Simulation summary

Pca2_1 ZrO2:Y with 6.25% Y on the cation sublattice and 1.56% compensating plus 3.12% uncompensated V_O on the O sublattice (stress-free, one quasi-random Zr30Y2O61 cell, single domain, axis 1 the long one and 3 along the polarization as counted from fluorite) was studied in PBEsol (remark: not checked against measurements), where its elastic constant C44 equals 75 GPa, its elastic constant C55 equals 75 GPa and its elastic constant C66 equals 102 GPa.

polar orthorhombic (Pca21) ZrO2 with Sc on 3.12% of the cation sites and Cl on 1.56% of the anion sites (stress-free, one quasi-random Zr31ScO63Cl cell, single domain, axis 1 the long one and 3 along the polarization as counted from fluorite) was studied in HSE06 (remark: not checked against measurements), where its elastic constant C44 equals 86 GPa, its elastic constant C55 equals 79 GPa and its elastic constant C66 equals 117 GPa.

polar orthorhombic ZrO2 containing Si on 6.25% of cation sites and uncompensated V_O on 1.56% of O sites (stress-free, one quasi-random Zr30Si2O63 cell, single domain, axis 1 the long one and 3 along the polarization as counted from fluorite) was studied in r²SCAN (remark: not checked against measurements), where its elastic constant C44 equals 78 GPa, its elastic constant C55 equals 47 GPa and its elastic constant C66 equals 88 GPa.

Pca2₁ Hf0.5Zr0.5O2 with 3.12% Ti on the cation sites (stress-free, one quasi-random Zr16Hf15TiO64 cell, single domain, axis 1 the long one and 3 along the polarization as counted from fluorite) was studied in HSE06 (remark: not checked against measurements), where its elastic constant C44 equals 92 GPa, its elastic constant C55 equals 80 GPa and its elastic constant C66 equals 125 GPa.